Calculated properties

Crystal	Space group	Case	Theory	avg. distance from La to its 2 NNs [Å]
LaYScGaC	Pmmm	3 + 3 superlattice	PBEsol	2.559